{"formula": "NdYIn₂O₆", "sg": "P31m, No. 157", "case": "gap: G0W0", "xc": "the Bethe-Salpeter equation (on r2SCAN's bands, from G0W0's gap)", "remark": "4f levels left out", "computed first bright exciton energy (based on the G0W0 gap) [eV]": 3.94}
{"formula": "Al₇Sn₂GeSiSb₇", "sg": "P3m1, No. 156", "case": "temperature: 300", "xc": "r2SCAN+rVV10", "largest eigenvalue of κ_lat (r2SCAN, phonon BTE, T = 300 K) [W/(m·K)]": 40.24, "isotopically pure average lattice thermal conductivity at 300 K (r2SCAN, BTE) [W/(m·K)]": 37.97, "four-phonon scattering rate of heat-carrying phonons normalized to their total rate at 300 K (Boltzmann equation, r2SCAN functional) [%]": 16.3, "mean free path above which phonons carry half of the heat at 300 K (Boltzmann transport, r²SCAN) [nm]": 531.3, "aa component of the lattice thermal conductivity tensor at 300 K (BTE with r2SCAN force constants) [W/(m·K)]": 40.24, "κph(300 K) parallel to b from the Peierls–Boltzmann equation at the r²SCAN level [W/(m·K)]": 40.24}
{"formula": "B₂₂P₃SeS₃", "sg": "P3̄m1, No. 164", "xc": "DFT-r2SCAN", "bulk modulus B [GPa]": 68}
{"formula": "In3SeS3", "sg": "R3m", "xc": "r2SCAN+rVV10", "average volume per atom [Å3/atom]": 23}
{"formula": "ordered CsGe₀.₇₅Si₀.₂₅", "sg": "P4̄3n, No. 218", "case": "temperature: 300", "xc": "DFT-r2SCAN", "largest eigenvalue of κ_lat (r2SCAN, phonon BTE, T = 300 K) [W/(m·K)]": 0.34, "isotopically pure average lattice thermal conductivity at 300 K (r2SCAN, BTE) [W/(m·K)]": 0.34, "four-phonon scattering rate of heat-carrying phonons normalized to their total rate at 300 K (Boltzmann equation, r2SCAN functional) [%]": 7.7, "mean free path above which phonons carry half of the heat at 300 K (Boltzmann transport, r²SCAN) [nm]": 23.2, "aa component of the lattice thermal conductivity tensor at 300 K (BTE with r2SCAN force constants) [W/(m·K)]": 0.34, "κph(300 K) parallel to b from the Peierls–Boltzmann equation at the r²SCAN level [W/(m·K)]": 0.34}
{"formula": "RhO₂", "sg": "I4/m, No. 87", "xc": "r2SCAN+rVV10", "average volume per atom [Å3/atom]": 13}
{"formula": "Rb₇GaP₈O₂₄", "sg": "P1, No. 1", "case": "gap: G0W0", "xc": "the Bethe-Salpeter equation (on r2SCAN's bands)", "BSE binding energy of the lowest singlet exciton [eV]": 1.633, "total oscillator strength of the lowest bright exciton [per nm³]": 0.71, "oscillator strength f of the lowest-energy bright exciton, maximized over light polarization [per nm³]": 2.1, "exciton singlet–triplet splitting [meV]": 1895.7}
{"formula": "Cs4SeCl2", "sg": "Cmmm", "xc": "r2SCAN+rVV10", "magnetic moment per atom [μB per atom]": 0.0}
{"formula": "ScBeAsS", "sg": "P3m1, No. 156", "xc": "r2SCAN+rVV10", "computed band gap [eV]": 0.6}
{"formula": "K₂PbF₆", "sg": "P3̄m1, No. 164", "xc": "r2SCAN0", "average volume per atom [Å3/atom]": 16}
{"formula": "Cu2CdTiSe4", "sg": "Pmn21", "case": "(010) surface", "xc": "DFT-r2SCAN", "E_surf [J/m^2]": 0.2}
{"formula": "La₄YbSi₃O₁₃", "sg": "P6₃, No. 173", "xc": "DFT-r2SCAN", "density ρ [g/cc]": 5.86, "decomposition energy ΔEd (compound minus competing phases) [meV atom⁻¹]": -29, "atomisation energy per atom [eV per atom]": 6.82}